{"formula": "Ti5Te4", "sg": "I4/m, No. 87", "xc": "r²SCAN", "highest phonon frequency [cm-1]": 276}
{"formula": "orthorhombic GaLaO3", "sg": "Pnma, No. 62", "xc": "r²SCAN", "highest phonon frequency [cm-1]": 708, "mean phonon frequency [cm-1]": 314, "Debye temperature of the mean phonon frequency [K]": 602, "widest phonon gap [cm-1]": 18, "zero point energy [meV/atom]": 58.4, "isochoric specific heat at 298 K [J/(g K)]": 0.393}
{"formula": "C54 TiGe2", "xc": "r²SCAN", "highest phonon frequency [cm-1]": 313, "mean phonon frequency [cm-1]": 186, "Debye temperature of the mean phonon frequency [K]": 356, "widest phonon gap [cm-1]": 0, "zero point energy [meV/atom]": 34.5, "isochoric specific heat at 298 K [J/(g K)]": 0.360}
{"formula": "BaYCoMnO5", "sg": "Cm", "xc": "r²SCAN+U", "remark": "may be too low, without LO-TO splitting", "highest phonon frequency [cm-1]": 542}
{"formula": "HfZnN2", "sg": "P3m1, No. 156", "xc": "r²SCAN", "highest phonon frequency [cm-1]": 751, "highest longitudinal phonon frequency at gamma [cm-1]": 751, "mean phonon frequency [cm-1]": 336, "Debye temperature of the mean phonon frequency [K]": 644, "widest phonon gap [cm-1]": 46, "zero point energy [meV/atom]": 62.4}
{"formula": "RbBO2", "sg": "R-3c, No. 167", "xc": "r²SCAN", "highest phonon frequency [cm-1]": 1538, "mean phonon frequency [cm-1]": 491, "Debye temperature of the mean phonon frequency [K]": 942, "widest phonon gap [cm-1]": 181, "zero point energy [meV/atom]": 91.3, "isochoric specific heat at 298 K [J/(g K)]": 0.515}
{"formula": "NiCu2O3", "sg": "Pmmn, No. 59", "xc": "r²SCAN+U", "highest phonon frequency [cm-1]": 593, "highest longitudinal phonon frequency at gamma [cm-1]": 593, "mean phonon frequency [cm-1]": 312, "Debye temperature of the mean phonon frequency [K]": 599, "widest phonon gap [cm-1]": 0, "zero point energy [meV/atom]": 58.1}
{"formula": "MoY6O12", "sg": "R-3, No. 148", "xc": "r²SCAN", "highest phonon frequency [cm-1]": 763, "mean phonon frequency [cm-1]": 334, "Debye temperature of the mean phonon frequency [K]": 641, "widest phonon gap [cm-1]": 61, "zero point energy [meV/atom]": 62.2, "isochoric specific heat at 298 K [J/(g K)]": 0.455}
{"formula": "Sr2GeSe2S2", "sg": "P2_1/m, No. 11", "xc": "r²SCAN+rVV10", "highest phonon frequency [cm-1]": 416, "highest longitudinal phonon frequency at gamma [cm-1]": 416, "mean phonon frequency [cm-1]": 161, "Debye temperature of the mean phonon frequency [K]": 309, "widest phonon gap [cm-1]": 59, "zero point energy [meV/atom]": 29.9}
{"formula": "C8H24As6BiN2RbS12", "sg": "R-3, No. 148", "xc": "r²SCAN+rVV10", "highest phonon frequency [cm-1]": 3151, "mean phonon frequency [cm-1]": 956, "Debye temperature of the mean phonon frequency [K]": 1833, "widest phonon gap [cm-1]": 1520, "zero point energy [meV/atom]": 177.7, "isochoric specific heat at 298 K [J/(g K)]": 0.557}
{"formula": "La2ScAlS6", "sg": "P21/c", "xc": "r²SCAN", "highest phonon frequency [cm-1]": 410, "highest longitudinal phonon frequency at gamma [cm-1]": 410, "mean phonon frequency [cm-1]": 204, "Debye temperature of the mean phonon frequency [K]": 392, "widest phonon gap [cm-1]": 0, "zero point energy [meV/atom]": 38.0}
{"formula": "Sb2Se3", "sg": "C2/m, No. 12", "measured": "Sb2Se3 (orthorhombic, Pnma): Debye temperature 240 K", "xc": "r²SCAN+rVV10", "highest phonon frequency [cm-1]": 213, "highest longitudinal phonon frequency at gamma [cm-1]": 211, "mean phonon frequency [cm-1]": 112, "Debye temperature of the mean phonon frequency [K]": 215, "widest phonon gap [cm-1]": 0, "zero point energy [meV/atom]": 20.9}
{"formula": "CaO2", "sg": "Pna2_1, No. 33", "xc": "r²SCAN", "highest phonon frequency [cm-1]": 888, "mean phonon frequency [cm-1]": 334, "Debye temperature of the mean phonon frequency [K]": 640, "widest phonon gap [cm-1]": 373, "zero point energy [meV/atom]": 62.1, "isochoric specific heat at 298 K [J/(g K)]": 0.830}
{"formula": "SnNi2Zr2", "sg": "P4_2/mnm, No. 136", "xc": "r²SCAN", "highest phonon frequency [cm-1]": 252, "mean phonon frequency [cm-1]": 154, "Debye temperature of the mean phonon frequency [K]": 296, "widest phonon gap [cm-1]": 23, "zero point energy [meV/atom]": 28.7, "isochoric specific heat at 298 K [J/(g K)]": 0.284}
{"formula": "YbCuBi", "sg": "P63mc", "xc": "r²SCAN", "highest phonon frequency [cm-1]": 150, "mean phonon frequency [cm-1]": 92, "Debye temperature of the mean phonon frequency [K]": 176, "widest phonon gap [cm-1]": 22, "zero point energy [meV/atom]": 17.1, "isochoric specific heat at 298 K [J/(g K)]": 0.165}
{"formula": "Cu2SrBaSe2F2", "sg": "P4mm, No. 99", "xc": "r²SCAN", "highest phonon frequency [cm-1]": 368, "highest longitudinal phonon frequency at gamma [cm-1]": 368, "mean phonon frequency [cm-1]": 144, "Debye temperature of the mean phonon frequency [K]": 277, "widest phonon gap [cm-1]": 11, "zero point energy [meV/atom]": 26.9}
{"formula": "AlSiS3", "sg": "P-31m, No. 162", "xc": "r²SCAN+rVV10", "highest phonon frequency [cm-1]": 625, "mean phonon frequency [cm-1]": 293, "Debye temperature of the mean phonon frequency [K]": 562, "widest phonon gap [cm-1]": 56, "zero point energy [meV/atom]": 54.5, "isochoric specific heat at 298 K [J/(g K)]": 0.687}
{"formula": "Al(OH)2Br·2H2O", "sg": "C2/c, No. 15", "xc": "r²SCAN+rVV10", "highest phonon frequency [cm-1]": 3756, "highest longitudinal phonon frequency at gamma [cm-1]": 3755, "mean phonon frequency [cm-1]": 1015, "Debye temperature of the mean phonon frequency [K]": 1947, "widest phonon gap [cm-1]": 1753, "zero point energy [meV/atom]": 188.8}
{"formula": "NbCaO3", "sg": "Pnma, No. 62", "xc": "r²SCAN", "remark": "may be too low, without LO-TO splitting", "highest phonon frequency [cm-1]": 682}
{"formula": "GaIn2F8", "sg": "C2/m, No. 12", "xc": "r²SCAN", "remark": "has imaginary modes; may be too low, without LO-TO splitting", "highest phonon frequency [cm-1]": 566}
{"formula": "HoK3Si2O7", "sg": "P6_3/mcm, No. 193", "xc": "r²SCAN", "highest phonon frequency [cm-1]": 1061, "mean phonon frequency [cm-1]": 378, "Debye temperature of the mean phonon frequency [K]": 725, "widest phonon gap [cm-1]": 175, "zero point energy [meV/atom]": 70.3, "isochoric specific heat at 298 K [J/(g K)]": 0.537}
{"formula": "Sr2BN2Br", "sg": "R-3m", "xc": "r²SCAN", "highest phonon frequency [cm-1]": 1806, "highest longitudinal phonon frequency at gamma [cm-1]": 1806, "mean phonon frequency [cm-1]": 353, "Debye temperature of the mean phonon frequency [K]": 678, "widest phonon gap [cm-1]": 633, "zero point energy [meV/atom]": 65.7}
{"formula": "OsNd2NaO6", "sg": "P2_1/c, No. 14", "xc": "r²SCAN", "highest phonon frequency [cm-1]": 708, "mean phonon frequency [cm-1]": 322, "Debye temperature of the mean phonon frequency [K]": 618, "widest phonon gap [cm-1]": 36, "zero point energy [meV/atom]": 59.9, "isochoric specific heat at 298 K [J/(g K)]": 0.333}
{"formula": "CaTl3Na3I8", "sg": "R-3m, No. 166", "xc": "r²SCAN+rVV10", "highest phonon frequency [cm-1]": 195, "highest longitudinal phonon frequency at gamma [cm-1]": 195, "mean phonon frequency [cm-1]": 78, "Debye temperature of the mean phonon frequency [K]": 149, "widest phonon gap [cm-1]": 26, "zero point energy [meV/atom]": 14.4}
{"formula": "Ba2CuP2O8", "sg": "C2/m, No. 12", "xc": "r²SCAN", "highest phonon frequency [cm-1]": 1155, "highest longitudinal phonon frequency at gamma [cm-1]": 1149, "mean phonon frequency [cm-1]": 430, "Debye temperature of the mean phonon frequency [K]": 825, "widest phonon gap [cm-1]": 288, "zero point energy [meV/atom]": 80.0}
{"formula": "Rh2(SO4)3", "sg": "R-3", "xc": "r²SCAN", "highest phonon frequency [cm-1]": 1248, "highest longitudinal phonon frequency at gamma [cm-1]": 1248, "mean phonon frequency [cm-1]": 523, "Debye temperature of the mean phonon frequency [K]": 1003, "widest phonon gap [cm-1]": 318, "zero point energy [meV/atom]": 97.2}
{"formula": "CoMgP4O12", "sg": "C2/c, No. 15", "xc": "r²SCAN+U", "highest phonon frequency [cm-1]": 1379, "highest longitudinal phonon frequency at gamma [cm-1]": 1372, "mean phonon frequency [cm-1]": 530, "Debye temperature of the mean phonon frequency [K]": 1017, "widest phonon gap [cm-1]": 102, "zero point energy [meV/atom]": 98.6}
{"formula": "KSmP2S6", "sg": "P21", "xc": "r²SCAN", "highest phonon frequency [cm-1]": 674, "highest longitudinal phonon frequency at gamma [cm-1]": 674, "mean phonon frequency [cm-1]": 248, "Debye temperature of the mean phonon frequency [K]": 475, "widest phonon gap [cm-1]": 85, "zero point energy [meV/atom]": 46.0}
{"formula": "Ag2SeO4", "sg": "I-42m, No. 121", "xc": "r²SCAN", "highest phonon frequency [cm-1]": 858, "highest longitudinal phonon frequency at gamma [cm-1]": 858, "mean phonon frequency [cm-1]": 304, "Debye temperature of the mean phonon frequency [K]": 583, "widest phonon gap [cm-1]": 337, "zero point energy [meV/atom]": 56.5}
{"formula": "ThPdIn", "sg": "P-62m", "xc": "r²SCAN", "highest phonon frequency [cm-1]": 187, "mean phonon frequency [cm-1]": 103, "Debye temperature of the mean phonon frequency [K]": 197, "widest phonon gap [cm-1]": 21, "zero point energy [meV/atom]": 19.1, "isochoric specific heat at 298 K [J/(g K)]": 0.161}
{"formula": "VLaO4", "sg": "I4_1/a, No. 88", "xc": "r²SCAN", "highest phonon frequency [cm-1]": 913, "highest longitudinal phonon frequency at gamma [cm-1]": 913, "mean phonon frequency [cm-1]": 365, "Debye temperature of the mean phonon frequency [K]": 701, "widest phonon gap [cm-1]": 270, "zero point energy [meV/atom]": 67.9}
{"formula": "TlH2PO3", "sg": "Pna2_1, No. 33", "xc": "r²SCAN", "highest phonon frequency [cm-1]": 2853, "highest longitudinal phonon frequency at gamma [cm-1]": 2853, "mean phonon frequency [cm-1]": 709, "Debye temperature of the mean phonon frequency [K]": 1360, "widest phonon gap [cm-1]": 1142, "zero point energy [meV/atom]": 131.8}